ordered MgSe0.25Te0.75 [R3m] / PET-MAD-S 1.6 (machine-learned potential) / atomic volume 32 Å³ per atom
Au2LiO4P [I-4] / r2SCAN+D4 / atomic volume 12 Å³ per atom